DFT results

Am1 Br1 F1 (No. 129) was studied in r²SCAN, where its energy above hull (E_hull) equals 0.0 meV atom⁻¹, its crystal binding energy relative to isolated atoms equals 4.52 eV atom⁻¹, its calculated density equals 8.74 g cm⁻³ and its formation energy E_f calculated with spin–orbit coupling (SOC) equals -2.941 eV atom⁻¹.